CaAuAl (10-10) [P-62m], thickness t = 12.3 Å by SOGGA -> density of electronic states g(E) within roughly 0.2 eV on either side of the Fermi level 0.563 states/eV per atom